Simulation summary

As1 Hf1 P1 [P4/nmm], (100)-oriented surface, d_slab = 3.6 Å by r2SCAN+SOC -> calculated smallest valence-to-conduction band gap at the same k-point 0.609 eV
Ga5P3As2 [Cm] by MACE-MPA-0 (machine-learned potential) -> E_form -0.4 eV per atom
Co1 P2 Ru1 [P21/m] by PBEsol -> lowest Γ-point phonon frequency excluding acoustic modes (imaginary reported as negative) 127.4 cm-1
H6 Li1 Na2 Rh1 [Fm-3m], (110)-oriented surface, d_slab = 7.6 Å by HSE06 -> surface energy σ 0.5 J/m2